GaGeSe (space group P3m1) / DFT-HSE06 / least vertical distance from the electrons' band to the next, near its edge, in HSE06, up to 5 eV 1.05 eV / mean electron mass within the layers in HSE06 0.13 mₑ
Cu2InGaO4 (space group P-3m1) / DFT-HSE06 / least vertical distance from the electrons' band to the next, near its edge, in HSE06, up to 5 eV 1.00 eV / limited density-of-states mass of the electrons in HSE06 0.46 mₑ
Hf3O2S4 (space group C2/m), carriers: electrons / DFT-HSE06 / least vertical distance from the electrons' band to the next, near its edge, in HSE06, up to 5 eV 0.63 eV / limited density-of-states mass of the electrons in HSE06 0.59 mₑ
ZnAs2Cl2 (space group R-3m) / DFT-HSE06 / least vertical distance from the electrons' band to the next, near its edge, in HSE06, up to 5 eV 0.90 eV
LiBiSe2 (space group Fd-3m) / DFT-HSE06 / least vertical distance from the electrons' band to the next, near its edge, in HSE06, up to 5 eV 0.48 eV
TlScSe2 (space group R-3m) / DFT-HSE06 / least vertical distance from the electrons' band to the next, near its edge, in HSE06, up to 5 eV 0.32 eV / mean mass of the heavier carrier in HSE06 0.86 mₑ / contrast between the electrons' and the holes' directions in HSE06 2.6
MgAs2Cl2 (space group R-3m) / DFT-HSE06 / least vertical distance from the electrons' band to the next, near its edge, in HSE06, up to 5 eV 1.73 eV
ScAsSe2S (space group P63/m), carriers: electrons / DFT-HSE06 / least vertical distance from the electrons' band to the next, near its edge, in HSE06, up to 5 eV 0.01 eV / limited density-of-states mass of the electrons in HSE06 1.35 mₑ
GeSe (space group Pmc21), carriers: electrons / DFT-HSE06 / least vertical distance from the electrons' band to the next, near its edge, in HSE06, up to 5 eV 0.25 eV / ratio of the heaviest to the lightest electron mass within the layers in HSE06 194.5 / electron mass in the lightest direction within the layers in HSE06 0.14 mₑ
LiCa2SbO (space group P4/mmm) / DFT-HSE06 / least vertical distance from the electrons' band to the next, near its edge, in HSE06, up to 5 eV 1.34 eV / mean mass of the heavier carrier in HSE06 0.20 mₑ